Calculated properties

## low-density amorphous InGaZnO4 (5.53 g/cm³), O atom (bonded to 2 In and 1 Ga; 3.81 Å from the defect) at interstitial H (charge +1; as a hydroxyl; nearest metals Ga at 2.3 Å, In at 2.8 Å, In at 2.9 Å, In at 3.2 Å and In at 3.3 Å)
HSE06 on r2SCAN geometries results
remark: such values missed their lab check; a learned potential made the glass
¹⁷O quadrupole coupling C_Q (eQV_zz/h): 6.27 MHz